Computed values

Formula  System  Theory  Remark  Result
fivefold-coordinated site on GaF3(01-12)  reaction Ga(C2H5)* + 2 F* → Ga vacancy + GaF2(C2H5)(g) at a top Ga atom (originally bonded to 5 F), periodic surface cell, 2.01 nm² in area  ωB97M-V//r2SCAN+rVV10  not checked against measurements; a state may be metastable  desorption energy of the etch product 3.71 eV
La-incorporated HfO2/SiO2 on Si(001)  mean line of the regular O atoms inside the amorphous SiO2 on the channel's upper face in a stack  r2SCAN ΔSCF on HSE06 geometries  one small model of the interface  core-level O 1s binding energy (from the valence band maximum of Si, calibrated to one measured line) 532.43 eV
the gas-phase reaction Al(Me-amd)I2 → Al(Me-amd)I + I  Me-amd: N,N'-dimethylacetamidinate  ωB97M-V//PBE0-D3(BJ)  not checked against measurements  reaction enthalpy at 298 K 361.4 kJ/mol
the gas-phase reaction BiH → Bi + H  -  a collision-limit estimate on ωB97M(2)//PBE0-D3(BJ)  not checked against measurements; spin-orbit coupling is treated only roughly  log10 of an upper bound on the high-pressure rate constant in s⁻¹ (200 °C) -7.8; log10 of an upper bound on the high-pressure rate constant in s⁻¹ (300 °C) -3.8; log10 of an upper bound on the high-pressure rate constant in s⁻¹ (400 °C) -0.9
m-HfO2  tin substitutional on hafnium (Sn_{Hf}), q = -2, defect density 1×10²⁰ cm⁻³, without phonon-carrier scattering, orientational average  HSE06 (partly with r2SCAN force constants) + T-matrix and Boltzmann transport  the same calculation in r2SCAN missed its lab check on dopants that give free carriers; the defect's scattering is probably a little low; the host's anharmonic force constants fit less well than usual  lattice thermal conductivity at 300 K (with only the defect's force-constant change) 10.4 W/(m K)
reaction 2 RuH2(PF3)4(g) + 3/2 Si2H6(g) → Ru2Si3(s) + 8 PF3(g) + 13/2 H2(g)  -  rev-vdW-DF2  this method missed its lab check, putting depositions too far uphill  electronic reaction energy 0.48 eV; reaction free energy with each gas at 1 bar (200 °C) -7.32 eV; reaction free energy with each gas at 1 bar (300 °C) -8.79 eV; reaction free energy with each gas at 1 bar (400 °C) -10.24 eV
single Mn atom on free-standing ML 1T-ZrS2 with a top-bottom S vacancy pair at the shortest possible separation  as-landed position, N_sheet = 46 with PBC  HSE06+rVV10 on r2SCAN+rVV10 geometries  the spin state depends on the k-mesh  highest filled level relative to the vacuum (on the atom's side) -5.07 eV; lowest empty level relative to the vacuum (on the atom's side) -4.74 eV
solid phase of TiCl4  molecular solid, space group: P21/c, formula units per primitive cell: 4  rev-vdW-DF2  this method missed its lab check on differences between like compounds  change in zero-point energy on sublimation -1.7 kJ/mol